[DFT-LDA] YLuN2 (P-3m1, trigonal) (remark: doubtful: it includes the strain energy of another functional's geometry): formation energy per atom = -2.09 eV per atom
[MACE-MPA-0 (machine-learned potential)] ZrTaGaC (P3m1, trigonal): incompressibility = 149 GPa
[DFT-LDA] W2FeB2 (P4/mbm, tetragonal), uniaxial strain ε = +1% along [001]: volume per atom = 10.1 Å^3/atom
[DFT (PBEsol)] NaBiZr2O6 (C2/m, monoclinic): incompressibility = 46 GPa